Simulation summary

## SnBi$_{2}$Se$_{4}$ in #156
DFT-HSE06 results
computed energy gap: 0.07 eV

## α-BeCl$_{2}$ in #72
r2SCAN+rVV10 results
E$_{form}$: -1.69 eV/atom
experimental value: formation enthalpy -490.8 kJ/mol, or -1.696 eV/atom (orthorhombic, 298 K)

## Tl$_{3}$CsI$_{4}$ in #65
Pollmann-Büttner model on r2SCAN+rVV10, with the ions' screening results
direct-exciton E$_{B}$ with ionic screening included: 0.0708 eV
direct-exciton radius r$_{exc}$ including lattice polarization: 12.3 Å

## Sc$_{2}$Ge$_{2}$O$_{7}$ in #92
DFT-r2SCAN results
static relative permittivity: 13.2